Simulation summary

Within RPBE//r2SCAN+rVV10, the etch step *AlF + *O + HF(g) → *AlF-F + *O-H (HF splitting its H-F bond) on Al2O3(0001) (α phase) with a fluorinated surface of 5.1 terminal and 5.1 bridging F per square nanometre (at a site with one Al that starts bonded to O at 1.78, O at 1.80, O at 1.88, O at 1.92, O at 1.97 and F at 1.89 Å, 1.37 nm² cell) (remark: not checked against measurements; an adsorbed atom ends beneath the surface; other bonds change too) is found to have a net energy change from non-interacting reactants to product at the preferred site among those tested of 1.26 eV.
Within ωB97M-V/SMD//B3LYP-D4 with no outer waters, the aqueous equilibrium [Pt(OH)4(H2O)2] + C6H5N3 ⇌ [Pt(C6H5N3)(OH)4(H2O)] + H2O (ligand, in any protonation state: benzotriazole) (remark: not checked against measurements, and ωB97M-V/SMD's mean absolute error on binding constants is 9.3 log units) is found to have a log10 equilibrium constant (25 °C) of 6.7 and a standard Gibbs energy of reaction (ΔrG°) at 25 °C of -38.1 kJ/mol.
A Ga atom (with a share of the trapped electrons; neighbours O at 1.84, 1.90 and 1.91 Å; nearest metal Ga at 2.44 Å; 4.29 Å from the defect) at interstitial H (charge -1; as a hydroxyl; nearest metals Ga at 2.2 Å, Zn at 2.5 Å, Ga at 2.5 Å, Ga at 2.7 Å and Ga at 3.1 Å) in amorphous Ga-Zn oxide (Ga:Zn = 5:1) was studied in r2SCAN meta-GGA (remark: a learned potential made the glass; metals trap two of the electrons; includes a lasting rearrangement of the glass), where its sphere-projected s population difference for the same atom (defective minus defect-free) equals 0.11.
Bi/Os(0001) (single adatom) was studied in DFT (PBEsol) (remark: the same calculation in r2SCAN+rVV10 missed its lab check on metal adatoms), where its atomic adsorption energy with respect to the isolated atom (negative means binding) equals -4.650 eV.
Ir (fcc) sigma-9 (114)[1-10] symmetric tilt boundary containing Mo (most compressed Ir substitutional site, solute coverage 1/1.25 nm⁻²) was studied in r2SCAN meta-GGA (remark: this method missed its lab check), where its segregation energy relative to a substitutional site in bulk Ir (negative = favorable segregation) equals 0.18 eV.
V_In near the HfO2/In-terminated InAs(001) interface (within the InAs layer, 1.0 Å from its lower (001) face (cation-terminated) adjoining HfO2 at interface 2, first shell 2 As + 2 O) was studied in HSE06 hybrid DFT (remark: one site in one model; one charge is only metastable; the defect moves or rebonds away from this site; this method missed its lab check), where its Et − Ev (0/-1), a-HfO2 equals 2.84 eV and its trap level (0/-1) below EC of a-HfO2 equals 2.72 eV.
The band of the antisymmetric deformation of CH3 bonded to C (6 modes per cell) at the reacting site before the step O-SiH2(NHtBu)* + H2O → O-SiH2(OH)* + tBuNH2 (earlier: SiH2(NHtBu)2 binds at O-H and loses NHtBu as tBuNH2) on amorphous InGaZnO4 with a surface OH density of 6.9 nm⁻² (cell area 1.2 nm²) was studied in r2SCAN+rVV10 (remark: such values missed their lab check in r2SCAN+rVV10; one small patch, and a learned potential made the glass), where its minimum harmonic wavenumber among the band's modes equals 1461 cm^-1, its upper end of the band's harmonic frequency range equals 1505 cm^-1, its harmonic IR band position for out-of-plane polarization equals 1499 cm^-1 and its harmonic vibrational wavenumber for polarisation in the surface plane equals 1485 cm^-1.
N interstitial near the amorphous HfO2/amorphous InGaZn4O7 interface (0.6 Å into the amorphous HfO2 from interface 2, bonded to 3 O at charge +5, bonded to 1 Hf + 1 In + 1 O + 1 Zn at charge -1) was studied in HISS (remark: one site in one model; includes a wider rearrangement of the stack; the defect moves or rebonds away from this site; not converged with the cell's size; the same calculation in HSE06 missed its lab check), where its defect effective U parameter centered on charge state 0 equals 0.23 eV.